Relaxed structures from a DFT study of the gas-phase protolysis W(OH)3Cl2 + H2O → W(OH)4Cl + HCl

They can include metastable forms and fragments. Learned potentials proposed many of the starting structures.

A free molecule (1 Cl, 4 H, 4 O and 1 W atoms, doublet), relaxed in ωB97X-D3(BJ):
10
pbc="F F F"
W 0.084 0.127 0.105
Cl 0.771 -1.33 -1.688
O 0.458 1.563 -1.035
H 0.919 1.373 -1.864
O -1.653 -0.605 -0.047
H -1.74 -1.281 -0.735
O 1.266 -0.817 1.205
H 1.872 -1.442 0.784
O -0.524 1.239 1.507
H -1.454 1.173 1.769

The reactants' complex (2 Cl, 5 H, 4 O and 1 W atoms, doublet), relaxed in ωB97X-D3(BJ):
12
pbc="F F F"
W -0.352 -0.293 0.177
Cl -1.635 -0.976 -1.625
Cl 1.077 0.426 1.982
O 1.14 -1.345 -0.284
H 1.959 -1.304 0.224
O -1.208 1.343 0.436
H -0.801 2.137 0.8
O -1.275 -1.4 1.381
H -0.968 -1.347 2.299
O 0.718 1.034 -1.423
H 1.299 0.421 -1.899
H 0.045 1.306 -2.066
